Calculated properties

Q: What does r2SCAN+rVV10 give for a sheet of ZrMoS4 (space group Pmma) (1 layer)?
A: The ionisation energy is 6.3 eV.

Task: estimate the r2SCAN+D3(BJ) result for an ultrathin sheet of ordered InTe₀.₅Se₀.₅ (space group R3m) (3L) (remark: doubtful).
Answer: ionisation energy 5.2 eV

Task: estimate the DFT-LDA result for ordered Si₀.₅Ge₀.₂₅Sn₀.₂₅(112̄0) surface (space group R3m) (H-terminated 8.2 Å slab).
Answer: ionisation energy 4.6 eV

Q: What does PBE+D3 give for GaAlNP(010) surface (space group Cm) (t_film = 5.2 Å)?
A: The ionisation energy is 5.2 eV.